Computed values

Task: estimate the r²SCAN+rVV10 result for the reaction Si-O + HBr → Si-Br + H-O of one molecule with one Si-O bond in amorphous SiO2 with one OH group to six Si (modelled as Si36O75H6) (at one 1.59 Å bond picked as typical, with the attacked Si bonded to 4 O, and the leaving O to 2 Si at an angle of 172° to the bond, in the product) (remark: the glass is a bond-switching model; the attacked bond doesn't fully break).
Answer: leaving-group distance d(Si–O_lg) at the attacked Si 1.82 Å, Si(attacked)–Br(molecule) distance 2.41 Å, separation between the incoming molecule's Br and the transferred H 3.79 Å and O···H distance (leaving atom to transferred atom) 0.98 Å

Q: What does binary-encounter-Bethe (BEB) theory on Hartree-Fock orbitals with an ωB97M-V threshold give for gaseous SbH2(NH2) (name: amidodihydridoantimony) (remark: this method missed its lab check)?
A: The maximum total electron-impact ionization cross section is 7.90 Å².

Task: estimate the DD-PBE0 on HSE06 geometries result for a vacancy–lithium defect pair (V_Zn–Li_Zn) in B4 ZnO (charge -1, spin 1, about C1 symmetry, nucleus: Zn with 4 O at 1.95 to 1.97 Å, 1.97 Å from the atom with the most spin, the higher in isotropic coupling's size of 2 such) (remark: the isotropic part lacks core polarization).
Answer: a_iso(⁶⁷Zn) -10.3 MHz and ⁶⁷Zn anisotropic hyperfine constant b (A∥ = a + 2b) -0.91 MHz

Task: estimate the r²SCAN+rVV10//rev-vdW-DF2 result for the reaction CHCHCHCC* + O* → CCHCHCC* + OH* on the Ir(100) surface (remark: the same calculation in rev-vdW-DF2 missed its lab check; a lower minimum lies just before the saddle).
Answer: E_a relative to separately adsorbed reactants 0.53 eV

Task: estimate the unimolecular rate theory on CCSD(T)//PBE0-D3(BJ) result for gaseous RhF4 (10 Pa in 100 Pa of N2) (remark: the same calculation in ωB97M-V missed its lab check on main-group rates; a large T1 diagnostic; the program warned about an electronic state).
Answer: decadic logarithm of the maximum total rate coefficient for single-step unimolecular decomposition in s⁻¹ at 100 °C -20.2, decadic logarithm of the maximum total rate coefficient for single-step unimolecular decomposition in s⁻¹ at 200 °C -13.1, decadic logarithm of the maximum total rate coefficient for single-step unimolecular decomposition in s⁻¹ at 300 °C -8.6, decadic logarithm of the maximum total rate coefficient for single-step unimolecular decomposition in s⁻¹ at 400 °C -5.5 and temperature at which the upper bound on the total single-step unimolecular decomposition rate constant reaches 0.01 s⁻¹ 570 °C

Q: What does rev-vdW-DF2 give for *HCHO → *CH2 + *O on Rh(111) predosed with chlorine to 6.0 atoms nm⁻² (1.01 nm² cell) (remark: this method missed its lab check on clean surfaces' barriers)?
A: The reaction barrier measured from the adsorbed reactant is 1.30 eV, the reverse activation energy relative to the separately adsorbed products is 1.15 eV, the E_a,app (from the gas-phase reactant) is 0.66 eV and the change in apparent activation energy relative to the clean surface, both measured from the gas phase is 0.69 eV.

Q: What does optB88-vdW//rev-vdW-DF2 give for SiHCl3* → SiHCl2* + Cl*, Ni/Si-terminated NiSi(111), 1.9 Me-amd nm⁻² precoverage (1.54 nm² cell, Me-amd: N,N'-dimethylacetamidinate) (remark: the same calculation in rev-vdW-DF2 missed its lab check on clean surfaces' barriers; the layer rearranges into a higher form than its reference, and a lower one may exist; the search may have missed a lower arrangement of the layer; the path may rise further; only an estimate, as no saddle converged)?
A: The reaction barrier measured from the adsorbed reactant is 0.86 eV, the reverse activation energy relative to the separately adsorbed products is 1.98 eV and the E_a,app (from the gas-phase reactant) is 0.08 eV.

Q: What does HSE06-D3(BJ) on r²SCAN+rVV10 geometries give for a bilayer of ZrSSe (Se-Zr-S from the bottom) on GaSe midway between AbbA BaC and AbbA CbA stacking (sites lettered from the bottom, anions in capitals, strained to a common lattice) (remark: not checked against measurements)?
A: The Δφ (electrostatic potential in vacuum, above minus below) is 17.6 mV.

Task: estimate the DFT-r2SCAN result for osmium diffusion by exchange with a vacancy in cubic intermetallic RhAl [Pm-3m] (starting from Os on Al's site and a vacancy of Al, whose lowest pair has Os moved to Rh's site) (remark: not checked against measurements; the host rearranges differently round the pair and the lone vacancy).
Answer: solute–vacancy binding energy (positive = attractive) 0.53 eV

Q: What does r²SCAN-D4//ωB97X-D3(BJ) give for the gas-phase abstraction pathway from HfF4 + GeH3 to HfF3 + GeH3F (remark: the same calculation in ωB97M-V missed its lab check on transition metals' reaction enthalpies; strong spin-orbit coupling is left out)?
A: The ΔH_r(T = 298 K) is 134.9 kJ/mol.

Q: What does ωB97M-V//ωB97X-D3(BJ) give for the gas-phase dissociation SnCpCl3⁻ → SnCpCl2⁻ + Cl (remark: not checked against measurements)?
A: The D(0 K) is 1.91 eV.

Task: estimate the r²SCAN on r²SCAN+rVV10 geometries result for adsorbed atomic O on a-Si2N2O terminated by NH2 (1.7 nm⁻²), OH (3.4 nm⁻²) and NH (3.4 nm⁻²) (coverage 0.85 per nm²) (remark: one small patch, and a learned potential made the glass; the surface is metastable, as it has a lower form; a bond of the surface opens).
Answer: change in vacuum level on adsorption (after minus before) 0.09 eV

Task: estimate the DFT-r2SCAN result for a Zn atom (with a share of the trapped electrons; neighbours O at 1.91, 1.99 and 2.16 Å; nearest metal Ga at 2.34 Å; 2.56 Å from the defect) at interstitial H (charge -1; as a hydroxyl; nearest metals Zn at 2.5 Å, Ga at 2.5 Å, Zn at 2.6 Å, Ga at 2.8 Å and Ga at 3.0 Å) in Ga-Zn-O in the amorphous phase (Ga:Zn at. ratio 5:1) (remark: such values missed their lab check; a learned potential made the glass; metals trap two of the electrons; the sign means little, as η is near 1).
Answer: ⁶⁷Zn NQCC (C_Q) -26.9 MHz and η (EFG) 0.94

Q: What does PBEsol (partly with r²SCAN force constants) + T-matrix and Boltzmann transport give for an interstitial silicon atom in bixbyite In2O3 (charge +4, no free-carrier scattering, 1e20 defects/cm³) (remark: the same calculation in r2SCAN missed its lab check on dopants that give free carriers; the defect's scattering is probably a little low)?
A: The lattice thermal conductivity κ_L at room temperature with the defect modeled as a massless force-constant perturbation is 8.11 W/m·K.

Q: What does r²SCAN+rVV10//rev-vdW-DF2 give for the reaction Zr(CH3CH(CH2)CH3)Cl3* + H* → ZrCl3* + CH3CH(CH3)CH3* on Al-terminated D023-ZrAl3(110) (remark: this method puts whole depositions too far uphill)?
A: The ΔE_rxn (species adsorbed separately) is 0.31 eV.

Task: estimate the r²SCAN+rVV10 result for the band of the rock of CH3 bonded to Si (the highest in wavenumber of 3 such; 2 modes per cell) at the reacting site after the step O-H* + SiMe3(NEt2) → O-SiMe2(NEt2)* + CH4 on amorphous SiO2 with a surface OH density of 4.1 nm⁻² (1.5 nm² cell) (remark: one small patch, and a learned potential made the glass; the product may have lower forms).
Answer: share of the assigned vibration in the band 74 %

Task: estimate the harmonic transition-state theory on r²SCAN+rVV10//rev-vdW-DF2 result for SiI3(ads) → SiI2(ads) + I(ads) on C54-TiSi2(131) (Si/Ti termination, a < b < c) (remark: the same calculation in rev-vdW-DF2 missed its lab check on barriers).
Answer: 200 °C forward rate constant, log10(k/s⁻¹) 11.9, 300 °C forward rate constant, log10(k/s⁻¹) 12.0, 400 °C forward rate constant, log10(k/s⁻¹) 12.1 and log10 of the reverse rate constant in s⁻¹ at 300 °C, per site at unit coverages 8.2

Task: estimate the ωB97M-V/SMD//B3LYP-D4 with no outer waters result for aqueous-phase [Ce(NO3)(OH)(H2O)6]2+ (distorted capped square antiprismatic, singlet, ligand bound by 2 O; ligand, in any protonation state: nitrate).
Answer: E_HOMO -11.154 eV, energy of the lowest unoccupied molecular orbital (which may be diffuse) -2.302 eV, implicit solvation energy -1015.5 kJ/mol and molecular dipole moment referenced to the center of mass 20.85 D

Task: estimate the transition-state theory with Eckart tunneling on ωB97M-V//ωB97X-D3(BJ) result for the gas-phase abstraction reaction of H atoms with IrH(PF3)4 to give Ir(PF3)4 and H2 (remark: not checked against measurements; strong spin-orbit coupling is left out).
Answer: log10 of the reaction efficiency k/k_coll at 100 °C in the high-pressure limit -3.1, log10 of the reaction efficiency k/k_coll at 200 °C in the high-pressure limit -2.9, log10 of the reaction efficiency k/k_coll at 300 °C in the high-pressure limit -2.8 and log10 of the reaction efficiency k/k_coll at 400 °C in the high-pressure limit -2.7

Task: estimate the r²SCAN+rVV10 result for the ligand transfer F* + AlCl3 → Cl* + AlFCl2, which hands Cl to a top Al atom (originally bonded to 2 O and 2 F) on a-Al2O3 with an areal fluorine density of 7.2×10¹⁴ cm⁻² (1.11 nm² cell) (remark: one patch of a glass that a learned potential made; the surface is metastable, as it has a lower form).
Answer: ZPE correction to E_a (from the adsorbed state) 0.00 eV, ΔZPE of the transition state relative to the separated reactants 0.04 eV, zero-point energy contribution to the adsorption energy prior to reaction 0.03 eV and zero-point vibrational energy correction to the overall reaction energy, separated reactants to separated products 0.00 eV

Q: What does rev-vdW-DF2 give for the band of the Hf-O stretch of OH bonded to two Hf (mixed with the bend of OH bonded to two Hf; the higher in wavenumber of 2 such; one mode per cell) at the reacting site before the step O-HfCl3* + H2O → O-HfCl2(OH)* + HCl (earlier: HfCl4 binds at O-H and loses Cl as HCl) on hydroxylated (-111) surface of monoclinic HfO2 with 2.3 terminal OH/nm² and 2.3 bridging OH/nm² (1.3 nm² cell) (remark: not checked against measurements; less sure, as it couples to atoms that were held)?
A: The infrared intensity per cell for polarization perpendicular to the surface is 0.2 km/mol.

Q: What does PBEsol ΔSCF on r²SCAN+rVV10 geometries give for a W atom (in Cl3W; bonded to 3 Cl, and to 4 Si of the surface) of reacted WCl5 (split into Cl3W (on Si) and 2 × Cl (on Si)) on bare Si(100), with buckled dimers (p(2×2)) (coverage 0.85 per nm²) (remark: not checked against measurements; other products may be lower; less sure, as electrons probably drifted into a level that the hole pulls down; about the mean of a spin-split line; less sure for a transition metal in a compound)?
A: The ΔBE(W 4f7/2) vs. gas-phase WF6 (reference W bonded to 6 F) is -7.98 eV.

Q: What does PW6B95-D3(BJ)//ωB97X-D3(BJ) give for PtF6 + In(CH3)3 → Pt(CH3)F5 + In(CH3)2F (gas-phase ligand exchange) (remark: not checked against measurements; a species has a lower, rearranged form; strong spin-orbit coupling is left out; a species is a high-lying triplet, not what would really form)?
A: The ΔH_r(T = 298 K) is -227.5 kJ/mol.

Task: estimate the DFT-r2SCAN result for polar orthorhombic (Pca21) ZrO2 with Ca on 6.25% of the cation sites and compensating vacancies on 3.12% of the O sites ((001) film at +2% biaxial strain, one quasi-random Zr30Ca2O62 cell, uniform polarization reversal with the polar and spacer layers swapping roles) (remark: the same calculation in r2SCAN+rVV10 missed its lab check; the polar phase is strongly distorted; real films switch at far lower fields).
Answer: forward-switching intrinsic E_c, from the steepest gradient of the energy–polarization path 3.6 MV/cm and intrinsic coercive field for backward switching, from the steepest slope of the energy path 1.4 MV/cm